Within r2SCAN meta-GGA, BiSb$_{3}$Ge$_{2}$O$_{10}$ in No. 1 is found to have an average bond length from Sb to its 6 closest atoms of 2.395 angstrom. Within r2SCAN meta-GGA, Ba$_{3}$Sr$_{3}$Bi$_{2}$SbCl$_{3}$ in No. 8 is found to have an average bond length from Sb to its 6 closest atoms of 3.317 angstrom and an average bond length from Bi to its 6 closest atoms of 3.375 angstrom.